First-principles data

AsI₃ (P3̄) by r2SCAN+rVV10 → formation energy -0.2 eV per atom [observed: AsI3 (R-3): formation enthalpy -13.6 kcal/mol, or -0.147 eV/atom (298 K)]